Computed values

formula  space group  case  functional  remark  result
amorphous SiO2 with 4.1 OH/nm²  -  reaction O-[C5H13O2Si]* + Hf(MeCp)2Me(OMe) → O-Hf(MeCp)2(OMe)* + [C5H13O2Si]Me (Hf(MeCp)2Me(OMe) = methoxo(methyl)bis(methylcyclopentadienyl)hafnium) at a full inhibitor layer of trimethoxy(propyl)silane (bound by Si(nPr)(OMe)3 + H* → SiC5H13O2* + CH4O; 2.8 per nm²), 1.45 nm² supercell, gas pressure 10 Pa  transition-state theory on HSE06-D3(BJ)//r2SCAN+rVV10  not checked against measurements; from a constrained structure, not a true saddle; one patch of a glass that a learned potential made; the final products' energy is unknown; the slab has a lower form; with estimated vibrations  base-10 logarithm of the per-site net rate in s⁻¹ at 150 °C, assuming no competing reactions -44.4; base-10 logarithm of the per-site net rate in s⁻¹ at 250 °C, assuming no competing reactions -36.6; base-10 logarithm of the per-site net rate in s⁻¹ at 350 °C, assuming no competing reactions -31.3
wurtzite AlN containing 33.3 at.% gadolinium relative to total cations  -  (0001) film, +1% epitaxial strain, one Al32Gd16N48 SQS supercell  r2SCAN  the same calculation in r2SCAN+rVV10 missed its lab check  ε∞ (E ⊥ c) 5.40; ε_∞ parallel to c 5.45
CO* dissociation to C* and O* on Ru(0001) at a precoverage of 9.8 CO nm⁻²  -  lateral cell area: 1.02 nm²  optB88-vdW//rev-vdW-DF2  not checked against measurements  reaction energy relative to isolated adsorbed species, without coadsorbate interactions 0.52 eV
Si–O bond cleavage in Si(OH)F2-OSiH3 (a cluster model of SiO2) by OH⁻ in aqueous solution  -  with 3 extra explicit water molecules and 1 M etchant, via an associative route  DLPNO-CCSD(T)/CBS//B3LYP-D4 plus ωB97M-V/SMD solvation  this method missed its lab check; the change with temperature is unreliable  per-bond log10 TST rate (rate in s⁻¹) for 1 M etchant at T = 80 °C 3.1
TaBr5···SiCl2 reactant complex on the gas-phase insertion pathway to Ta(SiBrCl2)Br4  -  singlet state  PW6B95-D3(BJ)//ωB97X-D3(BJ)  not checked against measurements  298 K enthalpy referenced to the isolated reactants -74.5 kJ/mol
single Cu adatom on Cu(110) with 1.5% in-plane biaxial compression  -  -  PBEsol  the same calculation in r2SCAN+rVV10 missed its lab check on metal adatoms  adatom adsorption energy, E_ads = E(slab+atom) − E(slab) − E(atom) -3.658 eV
reconstructed clean β-Ga2O3(010) surface after adsorption of 10.2 HCl molecules per nm²  -  A = 1.37 nm² per surface cell  HSE06//r2SCAN+rVV10  a rebuilt layer, which a real surface needn't reach  ΔE_vac vs. the unmodified surface (referenced to the potential deep in the slab) 0.06 eV
amorphous InGaZnO4 (cooled at 270 K/ps)  -  Zn atom (bonded to 4 O; 3.42 Å from the defect) at interstitial H (charge -1; as a hydroxyl; nearest metals Ga at 2.5 Å, Ga at 2.6 Å, Zn at 2.6 Å, Ga at 2.8 Å and Zn at 2.9 Å)  HSE06 on r2SCAN geometries  such values missed their lab check; a learned potential made the glass; it may ionize in a larger cell; metals trap two of the electrons, and in HSE06 such forms are almost never as stable as charge +1; the sign means little, as η is near 1  ⁶⁷Zn NQCC (C_Q) 20.5 MHz
the gas-phase dissociative electron attachment e⁻ + OAc → CO2 + CH3⁻  -  parent molecule: the neutral radical of the acetato ligand  r2SCAN-D4//ωB97X-D3(BJ)  not checked against measurements  E_th (thermochemical, 0 K) -0.34 eV
amorphous HfO2 with 6.7 OH/nm²  -  reaction O-H* + HfI4 → O-HfI3* + HI at a full inhibitor layer of acetylacetone (enol) (bound by Hacac + OH* → C5H7O2* + H2O; 3.3 per nm²), 1.19 nm² supercell, gas pressure 10 Pa  transition-state theory on HSE06-D3(BJ)//r2SCAN+rVV10  not checked against measurements; a surface atom is drawn up, over an unknown barrier; an unconfirmed saddle; one patch of a glass that a learned potential made; with estimated vibrations  base-10 logarithm of the per-site net rate in s⁻¹ at 150 °C, assuming no competing reactions -4.5; base-10 logarithm of the per-site net rate in s⁻¹ at 250 °C, assuming no competing reactions -3.9; base-10 logarithm of the per-site net rate in s⁻¹ at 350 °C, assuming no competing reactions -3.5
P at the Σ3 (112)[1-10] symmetric tilt grain boundary in fcc Rh  -  interstitial, 1.41 solute atoms per nm²  r2SCAN  -  smallest distance between an phosphorus atom and any rhodium atom 2.19 Å; net Bader charge of the P solute atom 0.24 e; Δδ_n (normal expansion, relative to clean GB) 0.15 Å
asymmetric 26.5° grain boundary (7 -12 4)/(-13 -6 2) (Σ19) in bcc Mo  -  -  r2SCAN  -  V_xs/A 0.14 Å; minimum Mo-Mo distance 2.43 Å
strontium-doped HfO2 in the polar Pca2_1 phase, Sr on 3.12% of cation sites with compensating V_O on 1.56% of O sites  -  biaxially strained (-3%) (001) film, single Hf31SrO63 SQS, coherent polarization reversal through the tetragonal structure  r2SCAN+rVV10  -  mean anion–cation relative displacement 0.561 Å; effective charge of an anion over its travel -2.06 e
5-atom tungsten cluster supported on hydroxylated α-Al2O3(0001) bearing 15.3 bridging OH per square nanometre  -  putative global minimum, unreacted with the surface  r2SCAN+rVV10  this method missed its lab check; may include a change of the surface itself; rests on an intact structure that is metastable against reacting with the surface  reaction energy for cluster(N) → cluster(N−1) + isolated adatom, all adsorbed 5.48 eV
LaIr3  R-3m  r2SCAN structure  PBEsol  -  mean Fermi velocity v_F 2.68 ×10⁵ m/s
bare rutile TiO2(110)  -  reaction HfCl4 → HfCl3* + Cl* (dissociative adsorption), lateral cell area of 1.15 nm²  transition-state theory on r2SCAN+rVV10  this method missed its lab check on barriers; sensitive to the slab's thickness  lg(k/s⁻¹), adsorbed state → TS, at 100 °C 8.8; lg(k/s⁻¹), adsorbed state → TS, at 200 °C 9.9; lg(k/s⁻¹), adsorbed state → TS, at 300 °C 10.5; lg(k/s⁻¹), adsorbed state → TS, at 400 °C 11.0
elemental silicon  No. 194  C on Si's site at the I3 (T2) stacking fault on (0001), q = 0  r2SCAN (VASP)  not checked against measurements  segregation energy at the site closest to the fault plane (negative = bound) -0.021 eV; ΔE_seg (most favorable site near the fault, negative = segregation favored) -0.055 eV; change in fault energy per 1% of sites, estimated for a dilute random solid solution 1.5 mJ/m²
Y2CH2  No. 164  relaxed using the r2SCAN functional  LAK + Boltzmann transport with a constant mean free path  not checked against measurements; its Fermi surface is small, so slight doping could change this greatly  three-axis average of the transverse orbital MR at a field-mean free path product of 100 T nm 2.2 %; three-axis average of the transverse orbital MR at a field-mean free path product of 1000 T nm 160 %; longitudinal Lorentz-force magnetoresistance Δρ/ρ_0 (three-axis mean, B × mean free path = 100 T nm) 0.39 %; longitudinal Lorentz-force magnetoresistance Δρ/ρ_0 (three-axis mean, B × mean free path = 1000 T nm) 8.5 %
hafnium zirconate  No. 7  point defect Fe_Hf, ordered alloy, lowest-energy configuration for each charge state  HSE06  the supercell may bias an open shell's anisotropy; not checked against measurements  gradient of formation energy against tensile biaxial strain, (001) plane, charge -2, p-type limit (E_F at VBM) -38 meV/%; strain derivative of the defect formation energy under uniaxial tension along [100], charge state -2, Fermi level at the VBM 29 meV/%
gas-phase reaction Ba(OAc)2 → Ba(OAc) + OAc  -  -  a collision-limit estimate on ωB97M(2)//PBE0-D3(BJ)  not checked against measurements  log10 of an upper bound on the high-pressure rate constant in s⁻¹ at 200 °C -38.6; log10 of an upper bound on the high-pressure rate constant in s⁻¹ at 300 °C -28.6; log10 of an upper bound on the high-pressure rate constant in s⁻¹ at 400 °C -21.6
Os2Al3  No. 139  off-center O on Os's site  PBEsol  not checked against measurements  formation energy relative to the most stable O site in the extreme Os-rich limit, where a native defect has zero formation energy 0.00 eV; formation energy relative to the most stable O site in the extreme Al-rich limit, where a native defect has zero formation energy 0.00 eV; ΔE_f relative to the most stable O site (midpoint chemical potentials) 0.00 eV
the gas-phase ion-pair formation e⁻ + AlMe(OtBu) → AlMe⁺ + OtBu⁻ + e⁻  -  -  ωB97M-V//ωB97X-D3(BJ)  not checked against measurements  E_th (thermochemical, 0 K) 9.24 eV
copper–ligand bond scission Cu(CH3N(CH3)CH2CH(CH2)O)* → Cu* + CH3N(CH3)CH2CH(CH2)O* on Al-terminated θ-CuAl2(001)  -  -  harmonic transition-state theory on RPBE//rev-vdW-DF2  -  log₁₀ of the forward rate constant k_f (s⁻¹) at 200 °C 6.0; log₁₀ of the forward rate constant k_f (s⁻¹) at 300 °C 7.1; log₁₀ of the forward rate constant k_f (s⁻¹) at 400 °C 7.9
gaseous GeH(PH3)  -  name: hydrido(phosphine)germanium  ωB97M-V//ωB97X-D3(BJ)  not checked against measurements; a ground state's spin is unsure  EA_ad 0.53 eV
the reaction RuF* + H* → Ru* + HF* on Al-terminated RuAl(100)  -  -  r2SCAN+rVV10//rev-vdW-DF2  the same calculation in rev-vdW-DF2 missed its lab check; an earlier saddle may be higher  E_act vs. separately adsorbed reactants 1.20 eV
one cobalt atom on a suspended hexagonal BN single layer with a four-atom nanopore centred on a missing B site, its three neighbours also missing  -  -  r2SCAN+rVV10  not checked against measurements; the atom falls into the opening, which then holds it; leaving the opening costs more  out-of-plane migration barrier through the layer from the landing site 0.00 eV
Al  Fm-3m  step along [010] on the (100) surface, unreconstructed, one layer high, from the vicinal (301) surface with terraces 6.0 Å wide  r2SCAN+rVV10 on rescaled PBEsol geometries  rough, as it depends on the slab's thickness; such dipoles came out smaller than the few measured ones  step-edge dipole p_step per unit cell along the step (positive if the work function drops) 0.052 D
In2O3 (space group Ia-3) with 6.25% of the In atoms replaced by Ta (1.9×10²¹ cm⁻³)  -  neutral dopant in a periodic supercell, site coordinated by 6 O, undoped r2SCAN lattice parameters, site symmetry 2, without SOC  r2SCAN  the same calculation in HSE06 missed its lab check; another form is close in energy, and other methods may prefer it; its carriers just fill a band of the ordered array, and might be free in a random alloy  calculated doping-induced band gap change between the host-like band edges 0.170 eV
amorphous phase of In-Ga-Zn-O with 10:1:1 cation stoichiometry  -  O atom (bonded to 3 In and 1 Zn; 2.91 Å from the defect) at interstitial H (charge +1; as a hydroxyl; nearest metals In at 2.6 Å, In at 2.6 Å, Ga at 2.7 Å, In at 3.1 Å and Zn at 3.2 Å)  r2SCAN  such values missed their lab check; a learned potential made the glass; the sign means little, as η is near 1  C_Q (e²qQ/h) of ¹⁷O 1.58 MHz; asymmetry parameter η of the electric field gradient tensor 0.94
BN  F-43m  O on N's site next to a vacancy of B, charge -2, C3v symmetry  PBEsol at r2SCAN's lattice  -  interatomic distance d_O–B from the defect O, averaged over 3 adjacent B atoms 1.520 Å
(001)-oriented polar orthorhombic Hf0.5Zr0.5O2 (space group Pca2_1) between short-circuited (111)-oriented platinum electrodes  -  8 cation planes thick, ordered alloy, fcc Pt strained to fit the film, abrupt single-domain model, polarization counted from cubic fluorite, polarized from bottom to top, with one O moved from the film's outermost layer into the electrode at the top interface, one per 53 Å², neutral cell  r2SCAN+rVV10  not checked against measurements; the electrode is strained by up to 5.7%  electrons transferred from defect to bottom-electrode atoms (Bader) 0.07; Bader electron transfer from the defect to the top electrode atoms -0.03; Bader charge of the moved O -0.81 e; depth of the moved O past the electrode's first metal plane 1.75 Å
W-site Au in amorphous W2N  -  mean of the per-site values  PBEsol on r2SCAN geometries  not checked against measurements; a learned potential made the glass; some hops end in hardly any well; only 2 sites gave a value; sites were chosen for an easy hop of the host's atom  energy barrier for hopping into an adjacent W vacancy 0.37 eV; difference in vacancy-mediated diffusion activation energy from W self-diffusion, taken as barrier difference less vacancy binding energy -1.11 eV